Simulation summary

| compound | symmetry | system | method | remark | formation energy [eV] |
|---|---|---|---|---|---|
| Ti2HfCN2 | I4/mmm | neutral titanium-on-hafnium antisite defect, vs. pure elements, 30 atoms/cell | DFT-PBE | doubtful: it includes the strain energy of another functional's geometry | -0.39 |
| Ti2SiGe | Pmmm | neutral Ti-on-Si antisite, under -1.2% of biaxial strain in the (100) plane (on the ordered crystal's own axes), 32-atom cell, from the pure elements | DFT-PBE | - | 0.63 |
| Li2Fe2PAs | Cmm2 | neutral Fe-on-Li antisite (next to 1 As, 4 Fe and 4 P), under +1% of biaxial strain in the (110) plane, 24-atom cell, from the pure elements | SevenNet-l3i5 (machine-learned potential) | - | 0.95 |
| RuAl2B6 (ruthenium aluminum boride) | R-3m | neutral aluminum vacancy, vs. pure elements, 36 atoms/cell | DFT-r2SCAN | - | -2.12 |
| PbSnO2 | I-4m2 | neutral Pb vacancy, 32-atom cell, from the pure elements | DFT-PBE | doubtful: it includes the strain energy of another functional's geometry | 2.39 |
| Hf2TiCN2 | P3m1 | neutral hafnium vacancy (next to 6 N), vs. pure elements, 24 atoms/cell | DFT-PBEsol | - | 3.67 |
| In2AlP3 (indium aluminum phosphide) | P3m1 | neutral indium vacancy (site 1 of 2), vs. pure elements, 24 atoms/cell | DFT-PBEsol | doubtful: it includes the strain energy of another functional's geometry | 4.28 |
| intermetallic OsRuAl4 | C2/m | neutral ruthenium-on-osmium antisite defect, vs. pure elements, 36 atoms/cell | LAK | doubtful: it includes the strain energy of another functional's geometry | -0.30 |
| Heusler-type trimanganese silicide | - | neutral silicon-on-manganese antisite defect (next to 8 Mn), supercell of 32 atoms, under manganese-rich conditions | LAK | doubtful: it includes the strain energy of another functional's geometry | -0.78 |
| spinel CdIn2O4 | Fd-3m | neutral Cd vacancy, 28-atom cell, from the pure elements | DFT-r2SCAN | - | 6.16 |
| intermetallic RuCuAl4 | R-3m | neutral aluminum-on-ruthenium antisite defect, vs. pure elements, 24 atoms/cell | DFT (LDA) | doubtful: it includes the strain energy of another functional's geometry | 1.22 |
| strontium pyrotantalate (Sr2Ta2O7) | Fd-3m | neutral strontium vacancy, vs. pure elements, 44 atoms/cell | SCAN | doubtful: it includes the strain energy of another functional's geometry | 8.91 |
| NbWS2Te2 | P-6m2 | neutral tungsten vacancy, vs. pure elements, 24 atoms/cell | rev-vdW-DF2 | doubtful: it includes the strain energy of another functional's geometry | 1.43 |
| WMo3Se2Te6 | P3m1 | neutral tellurium-on-selenium antisite defect (site 1 of 2), vs. pure elements, 36 atoms/cell | rev-vdW-DF2 | - | 0.49 |
| LaPtSb (lanthanum platinum antimonide) | F-43m | neutral lanthanum vacancy, vs. pure elements, 24 atoms/cell | DFT-PBE | doubtful: it includes the strain energy of another functional's geometry | 4.75 |
| GeSi2N4 | P21/m | neutral silicon vacancy (site 2 of 2), vs. pure elements, 28 atoms/cell | SCAN | doubtful: it includes the strain energy of another functional's geometry | 11.79 |